Task: estimate the MACE-MPA-0 (machine-learned potential) result for Fe3Cu4In (space group Pmmm, #47).
Answer: lowest zone-centre optic mode frequency (negative when imaginary) 87.30 cm^-1

Task: estimate the PET-OMAD-S (machine-learned potential) result for a sheet of Sb2S3.
Answer: lowest zone-centre optic mode frequency (negative when imaginary) 51.41 cm^-1